{"compound": "ordered In0.25Ga0.75Sb", "space_group": "P-43m", "method": "WC", "enthalpy of formation [eV per atom]": -0.10}
{"compound": "ordered Zn0.75Cd0.25O", "space_group": "Pmmm", "method": "HSE06", "enthalpy of formation [eV per atom]": -1.26}
{"compound": "TiWNiAl", "space_group": "F-43m", "method": "optB88-vdW", "enthalpy of formation [eV per atom]": -0.08}
{"compound": "In2Ga5P7", "space_group": "R3m", "method": "MACE-MPA-0+D3(BJ) (machine-learned potential)", "enthalpy of formation [eV per atom]": -0.31}
{"compound": "Ag2ZnGeTe4", "space_group": "I-42m", "method": "HSE06", "enthalpy of formation [eV per atom]": -0.25}
{"compound": "TiAuZn2", "space_group": "P4/mmm", "method": "HSE06", "enthalpy of formation [eV per atom]": -0.20}
{"compound": "Co5Al", "space_group": "Cmmm", "method": "PBEsol", "enthalpy of formation [eV per atom]": -0.13}
{"compound": "SnIn2Te4", "space_group": "R-3m", "method": "r2SCAN+SOC", "remark": "doubtful: it includes the strain energy of another functional's geometry", "enthalpy of formation [eV per atom]": -0.34}
{"compound": "Zr3Nb2WN6", "space_group": "P3m1", "method": "vdW-DF2", "enthalpy of formation [eV per atom]": -1.12}
{"compound": "CsLiTe", "space_group": "P-6m2", "method": "r2SCAN+D3(BJ)", "remark": "doubtful: it includes the strain energy of another functional's geometry", "enthalpy of formation [eV per atom]": -1.21}
{"compound": "Cd2OTe", "space_group": "I-42d", "method": "r²SCAN", "enthalpy of formation [eV per atom]": -0.79}
{"compound": "InBi", "space_group": "P63mc", "method": "PBEsol+D3(BJ)", "enthalpy of formation [eV per atom]": 0.14}
{"compound": "Na2SiSeO6", "space_group": "R3", "method": "SevenNet-0 (machine-learned potential)", "enthalpy of formation [eV per atom]": -1.66}
{"compound": "ordered CdS0.2Se0.8", "space_group": "I-4", "method": "HSE06", "enthalpy of formation [eV per atom]": -0.77}
{"compound": "PdInSn", "space_group": "F-43m", "method": "RPA@r2SCAN", "enthalpy of formation [eV per atom]": -0.45}
{"compound": "PtNiSi4", "space_group": "R-3m", "method": "r²SCAN", "enthalpy of formation [eV per atom]": -0.36}